First-principles data

formula; symmetry; theory; bulk modulus [GPa]
HfVS2Te2; P-6m2, hexagonal; rVV10; 39